First-principles data

1. OsCs2O2Cl4 [I4/mmm]: r2SCAN+rVV10 electron density of states mass 11 m_e, effective density of conduction states at 300 K 9.1e+20 per cm³, distance to the next conduction band 0.00 eV, hole mass 2.7 m_e, hole density of states mass 5.8 m_e, effective density of valence states at 300 K 3.5e+20 per cm³
2. Au3CuTe2 [R-3m]: r2SCAN+rVV10 electron density of states mass 0.69 m_e, effective density of conduction states at 300 K 1.5e+19 per cm³, distance to the next conduction band 0.00 eV, hole mass 0.72 m_e, hole density of states mass 3.1 m_e, effective density of valence states at 300 K 1.3e+20 per cm³
3. ScY2N3 [P-3m1]: r2SCAN meta-GGA electron density of states mass 0.68 m_e, effective density of conduction states at 300 K 1.4e+19 per cm³, distance to the next conduction band 3.12 eV, hole mass 0.53 m_e, hole density of states mass 0.70 m_e, effective density of valence states at 300 K 1.5e+19 per cm³
4. Co3F8·2H2O [P-1]: r2SCAN+U electron density of states mass 15 m_e, effective density of conduction states at 300 K 1.4e+21 per cm³, distance to the next conduction band of its spin 0.06 eV, distance to the conduction bottom of the other spin 0.03 eV, hole mass 27 m_e, hole density of states mass 14 m_e